DFT results

Q: What does HSE06 give for Au4Si (space group No. 121) (uniaxially strained by -1.5% along [110])?
A: The lowest optical phonon frequency at Γ (imaginary shown as negative) is 29.57 cm-1.

Q: What does PBEsol give for Hg6S5Te (space group P3m1)?
A: The lowest optical phonon frequency at Γ (imaginary shown as negative) is 13.26 cm-1.

Q: What does r²SCAN give for NaFeO3 (space group No. 167) (lattice parameters set to NaRuO3 values) (remark: doubtful: the cells may differ in a second way, such as a distortion that only some of them made, so their differences needn't come from the stated change)?
A: The lowest optical phonon frequency at Γ (imaginary shown as negative) is -323.0 cm-1.

Task: estimate the PBEsol result for Ir4NiSi2 (space group No. 166) (biaxial ε∥ = +1.5%, (0001) plane).
Answer: lowest optical phonon frequency at Γ (imaginary shown as negative) 108.1 cm-1

Task: estimate the optPBE-vdW result for CuAl5 (space group No. 47).
Answer: lowest optical phonon frequency at Γ (imaginary shown as negative) 84.38 cm-1

Task: estimate the PBEsol result for MnFe2Co (space group No. 166) (remark: doubtful).
Answer: lowest optical phonon frequency at Γ (imaginary shown as negative) 117.7 cm-1

Q: What does LDA give for infinite-layer CaCuO2?
A: The lowest optical phonon frequency at Γ (imaginary shown as negative) is 135.6 cm-1.

Q: What does PBEsol give for NaScTe2 (space group P-3m1)?
A: The lowest optical phonon frequency at Γ (imaginary shown as negative) is 93.32 cm-1.